We ran DFT (r2SCAN) on a complex of a N substitutional on O and a missing Ga atom (N$_\text{O}$–v$_\text{Ga}$) in beta-gallium oxide in #12 (net charge +4, Ga and O sites with coordination numbers 4 and 4 respectively, near-Cs geometry of C1 symmetry) and found that its mean distance from N to 3 O neighbours (for the defect's N) is 1.255 Å and its net spin moment is 0 μB.